At the GFN1-xTB (tight binding) level, a neutral C self-interstitial in Si$_5$C (Imm2) (simulation box of 30 atoms) shows a density of states within about 0.4 eV of the Fermi energy of 0.176 states/eV per atom.

According to PBE, the (110) surface of FeAl (Pm-3m) (8.1 Å film) has a work function Φ of 4.55 eV.

According to PBEsol, a (100)-oriented MnP-type nickel monosilicide surface (7.7 Å thick film) has a density of states within about 0.2 eV of the Fermi energy of 0.572 states/eV per atom.

At the PBE level, a neutral Fe vacancy in spinel FeCr2S4 (Fd-3m) (28-atom cell) shows a density of states within about 0.4 eV of the Fermi energy of 0.436 states/eV per atom, a spin polarization ratio near the Fermi energy of 84.31 %, a cell spin magnetic moment of 10.07 Bohr magnetons and a highest spin moment of any atom of 3.214 Bohr magnetons.